First-principles data

Calculations on Ca<sub>4</sub>In<sub>2</sub>Te<sub>5</sub> (space group R-3m) with r2SCAN yield a mass density of 4.77 g/cm^3, an energy relative to competing phases of 27 meV/atom and a cohesive energy (E<sub>coh</sub>) of 3.69 eV per atom.
Calculations on K<sub>3</sub>RuO<sub>3</sub> (space group Cmcm) with r2SCAN yield a mass density of 3.20 g/cm^3 and a cohesive energy (E<sub>coh</sub>) of 3.84 eV per atom.
Calculations on Rb2PaTaSe6 (space group P63mc) with r²SCAN+rVV10 yield an E<sub>f</sub> of -1.32 eV per atom.
With r²SCAN+U+rVV10, we obtain for manganese aluminum oxide (space group Imma) a theoretical lowest direct bandgap of 2.19 eV.
Calculations on NaCr<sub>5</sub>S<sub>8</sub> (space group P2/m) with r2SCAN yield an E<sub>f</sub> of -1.10 eV per atom.
Calculations on Li<sub>2</sub>Mn<sub>2</sub>GaTe<sub>5</sub> (space group C2) with r2SCAN yield a V/N of 30.6 Å³/atom.
With r2SCAN, we obtain for niobium mononitride (space group I4/m) a magnetic moment of 0.00 μ_B/atom.
Calculations on CsKSn<sub>2</sub>O<sub>3</sub> (space group R-3m) with PBE yield an E<sub>f</sub> of -1.41 eV per atom.
With r2SCAN, we obtain for cubic CsFeO<sub>2</sub> a modulus of rigidity (G) of 22 GPa and an E-modulus of 59 GPa.
Calculations on Co<sub>2</sub>IrPd<sub>2</sub> (space group Immm) with r2SCAN yield a V/N of 13.5 Å³/atom.
With GW (G0W0 from r²SCAN), we obtain for BeBrF (space group P21/c) (start: r²SCAN) a theoretical energy gap of 9.00 eV.
Calculations on Rb<sub>3</sub>BiBr<sub>6</sub> (space group P2<sub>1</sub>/c) with r²SCAN+rVV10 yield a V/N of 38.5 Å³/atom.
With r2SCAN, we obtain for Th<sub>6</sub>InAl (space group Fm-3m) a V/N of 29.6 Å³/atom.
With HSE06, we obtain for TlScZrS6 (space group C2/m) a theoretical energy gap of 1.87 eV.
With r²SCANh, we obtain for Mg<sub>2</sub>BN<sub>2</sub>Br (space group C2/c) a theoretical energy gap of 4.67 eV.
Calculations on CuW<sub>3</sub>TeI<sub>5</sub> (space group P-1) with r2SCAN yield a theoretical energy gap of 1.76 eV.
Calculations on LaHI2 (space group P63/mmc) with diffusion Monte Carlo on cohesion (with LDA's fixed nodes, against r²SCAN+rVV10) yield a change in cohesive energy on going from DFT to diffusion QMC of 0.02 eV per atom.
Calculations on BaTeF<sub>6</sub> (space group R-3m) with r2SCAN yield a magnetic moment of 0.00 μ_B/atom.
With r²SCAN+rVV10, we obtain for K<sub>6</sub>LaSb<sub>3</sub> (space group C2/m) a theoretical lowest direct bandgap of 1.49 eV.
With r²SCAN+rVV10, we obtain for BaCdTe<sub>2</sub> (space group I-42d) an E<sub>f</sub> of -1.20 eV per atom.
Calculations on Th<sub>4</sub>Pa<sub>3</sub>Rh<sub>3</sub> (space group P6<sub>3</sub>mc) with r2SCAN yield a mass density of 12.41 g/cm^3, a cohesive energy (E<sub>coh</sub>) of 6.39 eV per atom and a density of states at the Fermi level of 1.217 per eV per atom.
With r2SCAN, we obtain for LiCu<sub>5</sub>Si<sub>2</sub> (space group Pmm2) a V/N of 11.7 Å³/atom.
With HSE06, we obtain for strontium fluorosilicate (space group Cmc2<sub>1</sub>) a theoretical energy gap of 10.17 eV.
With r²SCAN+rVV10, we obtain for LiSr<sub>3</sub>BeAs<sub>3</sub> (space group P2<sub>1</sub>/m) a mass density of 4.19 g/cm^3, an energy relative to competing phases of 1 meV/atom and a cohesive energy (E<sub>coh</sub>) of 3.72 eV per atom.